## GaIrTiZn (F4̄3m, no. 216)
PBEsol results
mean electron effective mass: 1.64 electron masses

## SnGe (P3m1)
r2SCAN results
remark: without LO-TO splitting
highest zone-center phonon frequency: 238 cm⁻¹